At the the relaxation of a second structure type (r2SCAN) level, MoC [F-43m] (type: rock salt) shows a DFT band gap in the rock-salt structure of 0.00 eV. According to the relaxation of a second structure type (r2SCAN), wurtzite lithium chloride has a DFT band gap in the rock-salt structure of 7.29 eV. At the the relaxation of a second structure type (r2SCAN) level, w-aluminium nitride shows a DFT band gap in the rock-salt structure of 5.52 eV.